Simulation summary

formula	space group	system	functional	remark	result	lab value
m-hafnium(IV) oxide(010) surface	-	7.7 Å thick film	PET-OMat-S (machine-learned potential)	-	surface formation energy 2.45 J m-2	-
CoCu(11-20) surface	P-6m2	6.1 Å thick film	DFT-PBE	-	net magnetic moment μ 0.86 μ_B/atom	-
HfGe2	Cmcm	(001) surface, 3.8 Å film	DFT-r2SCAN	-	average nearest-neighbor distance 2.595 Å; extent of the slab's atomic coordinates along the surface normal 2.365 Å; shortest interatomic contact 2.490 Å	-
pyrite copper disulphide(001) surface	-	8.6 Å thick film	DFT-PBEsol	-	work function φ 5.16 eV	-
Fe2Ni3Zn	P4/mmm	platinum on the nickel site (site 2 of 4), dopant: Pt, 8.33%	DFT-PBEsol	-	a 2.536 Å; lattice parameter c 20.99 Å; average distance from the dopant site to its 12 nearest neighbors 2.577 Å; ΔV_atom/V_atom 2.234 %	-
Al7As5P2	R3m	tin on the arsenic site (site 4 of 5), 1/15 substitution	DFT-PBE	doubtful: the moment doesn't fit the electron count, so bands are partly filled on this k-mesh	total spin magnetic moment of the cell 0.556 μ_B; maximum atom-resolved spin moment 0.059 μ_B	-
ordered ZrSSe0.5Te0.5	-	neutral tellurium on the selenium site in a sheet, 36 atoms/cell	DFT-PBE	-	thickness d from the bottommost to the topmost atom 3.307 Å; average outward movement of the atoms coordinating the defect site 0.025 Å; largest host-atom relaxation distance 0.039 Å	-
NaCu2	Fd-3m	-	PBEsol+SOC	-	density of states within about 0.4 eV of the Fermi energy 0.285 states/eV per atom	-
SrRu2As2	I4/mmm	(100) surface, 4.2 Å film	DFT-PBE	-	work function φ 4.29 eV	-
Si2Sn(010) surface	Imm2	d_slab = 18.4 Å, hydrogen termination	DFT-r2SCAN	-	conduction band minimum below the vacuum level 3.88 eV	-
SSb2Te2	R3m	sheet, 1L	DFT (LDA)	doubtful: it includes the strain energy of another functional's geometry	formation energy from the elements -0.09 eV per atom	-
ZrGeSb	P4/nmm	(100) surface, 3.8 Å film	DFT-PBEsol	-	surface formation energy 1.36 J m-2	-
Cd2SSe	P3m1	neutral Se vacancy, 36-atom cell, from the pure elements	PET-OMat-S (machine-learned potential)	-	formation energy 2.46 eV	-
ordered YCI0.5Br0.5	Cm	sheet, 2 ML	PBE+D3(BJ)	-	energy of cleavage 0.27 J m-2	-
ordered Ga0.25Al0.75As	P-3m1	germanium on the aluminum site (site 2 of 2), 1/12 substitution	DFT-PBEsol	-	ΔE_sub 0.85 eV	-
CdO6Zn5	Pmm2	copper on the zinc site (site 1 of 3), 1/10 substitution	vdW-DF-cx	-	total spin magnetic moment of the cell 1.032 μ_B; maximum atom-resolved spin moment 0.548 μ_B	-
HfPtS4	P2/m	sheet, 2 ML	HSE06@PBE	-	IP 6.55 eV	-
AlLuN3Sc(010) surface	Imm2	6.8 Å thick film	PET-OMAD-S (machine-learned potential)	-	surface formation energy 1.01 J m-2	-
ordered Zr0.5Ti0.5Si2	Amm2	neutral missing silicon atom (site 2 of 4), 30 atoms/cell	r2SCAN+SOC	-	density of states within about 0.4 eV of the Fermi energy 0.274 states/eV per atom	-
Li2AgSb	Cmcm	-	DFT-PBE	-	calculated min. direct gap 0.205 eV	-
hcp Hf	P63/mmc	(0001) surface, 12.6 Å film	WC	-	work function φ 4.49 eV	Hf (hcp, P63/mmc): work function 3.9 eV (photoemission)
ordered Cd0.5Hg0.5Se	Pmn21	bismuth on the selenium site (next to 1 Cd and 3 Hg), dopant: Bi, 12.5%	r2SCAN+D3(BJ)	-	calculated E_gap (HOMO-LUMO) 0.000 eV	-
Al2AsGaP2(11-20) surface	P3m1	3.9 Å thick film	HSE06@PBE	-	conduction band minimum below the vacuum level 3.46 eV	-
TiMo3N2	Imm2	(100) surface, 6.4 Å film	DFT-PBE	-	average nearest-neighbor distance 2.057 Å; extent of the slab's atomic coordinates along the surface normal 4.592 Å; shortest interatomic contact 1.993 Å	-